Simulation summary

r2SCAN meta-GGA run on YCd2BiO6 (R3) finished: average electron effective mass = 0.29 m_e
r2SCAN meta-GGA run on LaYTe2F2 (P2/m) finished: average electron effective mass = 0.45 m_e
AM05 run on RbLi2F3 (Immm) (remark: doubtful: it relaxed to a cell whose proportions differ from the given one's by over 8%) finished: average electron effective mass = 0.57 m_e
HSE06 hybrid DFT run on MgZn2S2Se (P3m1) finished: average electron effective mass = 0.19 m_e
HLE17 run on Sr2CaSnTe4 (P2/m) (remark: doubtful) finished: average electron effective mass = 0.32 m_e
r2SCAN meta-GGA run on Rb2SiSe3 (P-1) finished: average electron effective mass = 0.89 m_e
HSE06 hybrid DFT run on MgCd2HgO4 (R3m) finished: average electron effective mass = 0.17 m_e
r2SCAN meta-GGA run on Pb4Se2STe (Cmmm) (remark: doubtful) finished: average electron effective mass = 0.15 m_e
DFT-LDA run on KHSe (R3m) finished: average electron effective mass = 0.29 m_e
r2SCAN+rVV10 run on MgAsSe3 (R-3) finished: average electron effective mass = 0.57 m_e
BEEF-vdW run on MgScNO (Pmma) finished: average electron effective mass = 0.81 m_e
SCAN run on Rb2Ga2SiGe (P-6m2) (remark: doubtful: the gap is so narrow that the bands may be inverted) finished: average electron effective mass = 0.25 m_e